pyrochlore Mn2Tl2O7 by r2SCAN -> elongation of the Wulff polyhedron 1, flatness of the Wulff construction 1, area-weighted mean surface energy from the Wulff construction 1.186 J/m², formation energy ΔEf for a 5 nm crystallite -1.371 eV/atom, sphericity of the equilibrium crystal shape 0.97
Hf2TiO6 (P21/c), (311) surface by r2SCAN+rVV10 -> surface formation energy 1.54 J/m²